Calculated properties

When B on Si's site near the interface of Si4O5N2 on Si(001) (1.1 Å into the Si from interface 1) is calculated with HISS (remark: one site in one model; shallow levels aren't counted), the q(EF = E_VBM), Si is 1 e and the thermodynamically stable charge state for EF at the Si CBM is -1 e. When interstitial H near the Si(111)/SiO2 interface (host a-SiO2, depth from interface 2: 0.8 Å, bonded neighbors: 1 O at q = +1, 1 Si at q = -1) is calculated with DFT-r2SCAN (remark: one site in one model; shallow levels aren't counted; its rebonding leaves an atom further out short of a bond), the q(EF = E_VBM), Si is 1 e and the thermodynamically stable charge state for EF at the Si CBM is -1 e.